At the PET-OMAD-S (machine-learned potential) level, a M'-YTaO4(010) slab (P2/c) (16.6 Å thick film) shows a surface energy of 0.75 J m-2.
At the PBEsol+D3(BJ) level, an isolated sheet of ZnPS3 (C2/m) (1-layer-thick film) shows a computed minimum direct band gap of 2.455 eV.
At the PBEsol level, a BaSb2(010) slab (C2/m) (5.1 Å thick film) (remark: doubtful: it includes the strain energy of another functional's geometry) shows a surface energy of 0.32 J m-2.
At the PBEsol level, Ti4NbRuC3N3 (Pm) shows a crystal density of 6.496 g/cm³, a mean nearest-neighbour distance of 2.091 angstrom, a lattice constant a of 5.197 angstrom, a lattice constant b of 3.037 angstrom, a unit-cell parameter c of 7.507 angstrom and a lattice angle β of the conventional cell of 90.17 °.
At the PBEsol level, a ZrN(10-10) slab (P6_3/mmc) (11.0 Å thick film) shows an E_vac − EF of 3.39 eV. Measurements on ZrN (Fm-3m) find a work function of 3.9 eV.
At the r²SCAN level, the (110) surface of MnAu4 (I4/m) (13.7 Å film) shows a computed band gap Eg of 0.00 eV.
At the HSE06@PBE level, a Cs2ZrF6(10-10) slab (P-3m1) (16.1 Å thick film) shows an ionisation energy of 9.03 eV.
At the PBE level, the (100) surface of SnMgO2 (P4/nmm) (7.8 Å film) shows a conduction band minimum below the vacuum level of 4.40 eV.